{"formula": "single copper atom on the clean, distorted (100) face of cubic TaN", "xc": "transition-state theory on RPBE with rev-vdW-DF2's prefactor", "remark": "the same calculation in r2SCAN+rVV10 missed its lab check on barriers; a soft, vacancy-free slab, unlike the real crystal; only a scale, as the barrier is under 3 kT", "adatom hop rate per path along the easy diffusion direction at 25 °C [s⁻¹]": 9.2e+10, "adatom hop rate per path along the easy diffusion direction at 100 °C [s⁻¹]": 1.6e+11, "adatom hop rate per path along the easy diffusion direction at 250 °C [s⁻¹]": 3e+11, "adatom hop rate per path along the easy diffusion direction at 400 °C [s⁻¹]": 4.3e+11}
{"formula": "amorphous SiO2 with a surface OH density of 4.1 nm⁻²", "case": "N atom (in a molecule with no bond to the surface; bonded to 3 C; accepting an H bond from O) of intact adsorbed NMe3, surface concentration Γ = 0.69 nm⁻²", "xc": "r²SCAN on r²SCAN+rVV10 geometries", "remark": "one small patch, and a learned potential made the glass; the surface is metastable, as it has a lower form; at best metastable, as a reacted form is lower", "ground-state QTAIM charge of N [e]": -1.16, "final-state Bader charge of N, including the core-hole charge [e]": -1.15, "number of electrons gained by the adsorbate on core-hole formation from Bader analysis, which overestimates the charge transfer": 0.12}
{"formula": "MoO2Cl on Si-terminated Mo5Si3(110)", "xc": "rev-vdW-DF2", "nearest-neighbour Mo_ads–Si_surf distance [Å]": 2.40, "shortest adsorbate-surface Mo-Mo bond length [Å]": 2.72, "nearest-neighbour Cl_ads–Mo_surf distance [Å]": 2.51, "nearest-neighbour O_ads–Si_surf distance [Å]": 1.68, "nearest-neighbour O_ads–Mo_surf distance [Å]": 2.03, "d_Mo–Cl of the adsorbed species [Å]": 2.80}
{"formula": "amorphous InGaZnO4 generated with a cooling rate of 270 K/ps", "case": "O atom (bonded to 2 In and 2 Zn at 1.98 to 2.13 Å), pristine, quenched model 4", "xc": "r²SCAN with semicore states", "remark": "such values missed their lab check; a learned potential made the glass", "¹⁷O quadrupole coupling C_Q (eQV_zz/h) [MHz]": -1.20}
{"formula": "Rh(111) with adsorbed CH3CCHC", "xc": "optB88-vdW//rev-vdW-DF2", "remark": "the same calculation in rev-vdW-DF2 missed its lab check", "formation energy with CH4(g) and H2(g) as reference states [eV]": 3.65}
{"formula": "gas-phase dissociation CHF=CH → CHF + CH", "case": "parent molecule: 2-fluorovinyl radical", "xc": "CCSD(T)//ωB97X-D3(BJ)", "remark": "not checked against measurements", "bond dissociation energy at 0 K [eV]": 6.27}
{"formula": "[Ru(C5H10NO2S)(H2O)3]²⁺(aq)", "case": "octahedral, doublet, ligand bound by 1 amine N, 1 carboxyl O and 1 thioether S; ligand, in any protonation state: L-methioninate", "xc": "B3LYP-D4/C-PCM with no outer waters", "maximum harmonic vibrational wavenumber [cm^-1]": 3797}
{"formula": "F interstitial in amorphous In-Ga-Zn-O (In:Ga:Zn = 3:1:2)", "case": "fluoride site in the -1 state, F bound to 3 In (2.26, 2.27, 2.48 Å), EF at the CB edge, vs. ½F2", "xc": "DFT-HSE06", "remark": "a learned potential made the glass; not checked against measurements; one site in one model; includes a lasting rearrangement of the glass", "formation energy in charge state -1 [eV]": -2.69}
{"formula": "reaction Ru(EtCp)(dmpd)* + O* → Ru(EtCp)* + CH3C(CH2)CHC(CH3)CH2O* on Ru(0001)", "case": "dmpd: 2,4-dimethylpentadienyl", "xc": "r²SCAN+rVV10//rev-vdW-DF2", "remark": "this method puts whole depositions too far uphill; an adsorbed state has a lower form, perhaps behind a barrier", "reaction energy for separately adsorbed reactants and products [eV]": -1.79}
{"formula": "gas-phase dissociative ionization e⁻ + SiMe3(SMe) → SiMe3⁺ + SMe + 2 e⁻", "xc": "CCSD(T)//ωB97X-D3(BJ)", "remark": "not checked against measurements", "thermochemical onset at 0 K [eV]": 10.13}
{"formula": "gas-phase reaction Zr(tBu)(OMe)3 → Zr(OMe)3 + tBu", "xc": "CCSD(T)//PBE0-D3(BJ)", "remark": "not checked against measurements", "enthalpy of bond dissociation at 298 K [kJ/mol]": 257.4}
{"formula": "amorphous Al2O3 with 7.2 OH per nm²", "case": "reaction O-H* + SiH3(nBu) → O-SiH2(nBu)* + H2 (SiH3(nBu) = butylsilane), 1.11 nm² cell, gas at 10 Pa", "xc": "transition-state theory on rev-vdW-DF2//r²SCAN+rVV10", "remark": "this method missed its lab check on sticking probabilities; a higher saddle may lie on the way; includes a surface proton's move; one patch of a glass that a learned potential made; the slab has a lower form", "log10(r_net / s⁻¹) per site at 150 °C, competing reactions neglected": -4.8, "log10(r_net / s⁻¹) per site at 250 °C, competing reactions neglected": -4.4, "log10(r_net / s⁻¹) per site at 350 °C, competing reactions neglected": -4.1, "log10(r_net / s⁻¹) per site at 450 °C, competing reactions neglected": -3.8}